First-principles data

According to GGA-PBEsol, a neutral N vacancy (site 2 of 3) in Ti3CrCN3 [R3m] (32-atom cell) has a mean outward relaxation of the nearest neighbours around the defect of 0.052 Å and a largest displacement magnitude among host-lattice atoms of 0.063 Å.
According to r²SCAN+rVV10, the (100) surface of SrNbO3 [Pnma] (5.7 Å film) has a γ_surf of 1.51 J m-2.
At the BEEF-vdW level, the (10-10) face of rhombohedral SrNiCu2Ga4 intermetallic [R-3m, No. 166] (film 5.9 angstroms in thickness) shows a mean density of states in a window of roughly ±0.2 eV centred on E_F of 0.413 states/eV per atom.
According to r²SCAN, Nb_Ag in 2H-Ag (6.25% Nb-doped) has a mean density of states in a window of roughly ±0.4 eV centred on E_F of 0.387 states/eV per atom.
According to HSE, the (11-20) face of hexagonal magnesium scandium nitride (MgSc2N) [P63/mmc, No. 194] (film 8.0 angstroms in thickness) has a mean density of states in a window of roughly ±0.2 eV centred on E_F of 0.741 states/eV per atom.
At the mBEEF level, Bi substituting for Sc in Sc2AsSe [P63/mmc] (6.25% Bi) shows a mean density of states in a window of roughly ±0.4 eV centred on E_F of 0.438 states/eV per atom.
According to r²SCAN, monoclinic Ag9Cu intermetallic [C2/m, No. 12] has a cell volume per atom of 16.7 Å^3/atom.
According to r²SCAN+rVV10, Sr2SnO4 [P42/ncm] has an E_form of -2.72 eV/atom.
According to HSE, P substituting for N in Sr3NBi [P63/mmc] (1 in 6) (remark: doubtful: it includes the strain energy of another functional's geometry) has a substitution energy of 0.30 eV.
According to HSE, Co_Cu in wurtzite-stannite Cu2ZnGeS4 (25% Co-doped) has a unit cell dimension a of 7.448 Å, a lattice constant b of 6.552 Å, a c-axis length of 6.218 Å, an average distance from the dopant site to its 4 nearest neighbors of 2.320 Å and a ΔV_atom/V_atom of 0.138 %.
According to GGA-PBEsol, hexagonal cesium silver gold telluride (Cs2AgAuTe2) [P-6m2, No. 187] has a cell volume per atom of 35.8 Å^3/atom.
At the HISS level, the (010) face of orthorhombic Ca2AuGa intermetallic [Amm2, No. 38] (film 8.2 angstroms in thickness) shows a mean density of states in a window of roughly ±0.2 eV centred on E_F of 0.652 states/eV per atom.